| formula | system | functional | remark | integrated IR absorption intensity per cell, polarised along the surface normal [km/mol] |
|---|---|---|---|---|
| α-cristobalite SiO2(101) with 4.9 single silanols per nm² | band of the umbrella of CH3 bonded to N (4 modes per cell) at the reacting site after the step O-Mo(NMe2)3* → O-MoH(NMe2)2* + MeN=CH2 (earlier: Mo(NMe2)4 binds at O-H and loses NMe2 as HNMe2), 1.6 nm² cell | r2SCAN+rVV10 | not checked against measurements; the product may have lower forms | 2.3 |
| AlN(10-10) slab with a single H adsorbed on every top-layer N and a single OH on every top-layer Al | band of the N-H stretch of hydrogen-bonded NH bonded to three Al (one mode per cell) at the reacting site after the step O-H* + HfCl4 → O-HfCl3* + HCl, cell area 0.9 nm² | DFT (PBEsol) | not checked against measurements; the product may have lower forms | 31 |
| a-InGaZnO4 with 6.9 surface OH sites per nm² | band of the bend of OH bonded to Ga and In (one mode per cell) at the reacting site before the step O-Si(SiCl3)Cl2* + H2O → O-Si(SiCl3)Cl(OH)* + HCl (earlier: Si2Cl6 binds at O-H and loses Cl as HCl; SiCl3 = trichlorosilyl), cell area 1.2 nm² | rev-vdW-DF2 | not checked against measurements; one small patch, and a learned potential made the glass | 1.2 |
| otherwise hydrogen-covered silicon (110) face | band of the rock of SiH2 bonded to Ge and Si (mixed with the rock of SiH3 bonded to Si; one mode per cell) at the reacting site after the step Si2H6(g) → Si2H5* + H* (at two bonded surface atoms (bare Si and bare Ge)), cell area 1.3 nm² | DFT (PBEsol) | not checked against measurements; the product may have lower forms; less sure, as it couples to atoms that were held | 0.4 |